First-principles data

hexagonal Ni-Au-Cu-In compound Ni2AuCuIn2 (P-6m2); r²SCAN; density of states within about 0.2 eV of the Fermi level 0.493 states/eV per atom
hexagonal Pt-Zn-Ga compound PtZn2Ga (P6_3/mmc); GGA-PBEsol (remark: doubtful: the k-mesh, or the interpolation on it, may be too coarse); density of states within about 0.2 eV of the Fermi level 0.222 states/eV per atom
tetragonal V-Mo-Pd compound VMoPd8 (P4/m), on the lattice of VMoNi8; GGA-PBEsol; density of states within about 0.2 eV of the Fermi level 0.675 states/eV per atom; shear modulus (Hill average) 226.1 GPa; Young's modulus (Hill average) 615.0 GPa; elastic constant C11 981.9 GPa; elastic constant C12 559.5 GPa; elastic constant C13 652.6 GPa
orthorhombic Ga3AlAsBi3 (Pmm2); LDA; density of states within about 0.2 eV of the Fermi level 0.048 states/eV per atom